Simulation summary

| Crystal | Space group | System | Method | Remark | Result |
|---|---|---|---|---|---|
| alpha-quartz silica | No. 154 | substitutional Ba impurity at the Si site (Ba_Si) | DD-RSH-CAM | this charge state isn't settled | distance from the Ba atom to its nearest neighbour, O (charge +1) 2.32 Å; displacement of the Ba atom from the lattice site (charge +1) 1.52 Å; distance from the Ba atom to its nearest neighbour, O (charge -1) 2.35 Å; displacement of the Ba atom from the lattice site (charge -1) 1.21 Å; distance from the Ba atom to its nearest neighbour, O (charge -2) 2.35 Å; displacement of the Ba atom from the lattice site (charge -2) 0.95 Å |
| tetragonal rutile tin dioxide | - | substitutional Ba impurity at the Sn site (Ba_Sn) | DD-RSH-CAM | - | distance from the Ba atom to its nearest neighbour, O (charge +2) 2.28 Å; displacement of the Ba atom from the lattice site (charge +2) 0.65 Å; distance from the Ba atom to its nearest neighbour, O (charge 0) 2.37 Å; displacement of the Ba atom from the lattice site (charge 0) 0.37 Å; distance from the Ba atom to its nearest neighbour, O (charge -1) 2.36 Å; displacement of the Ba atom from the lattice site (charge -1) 0.39 Å |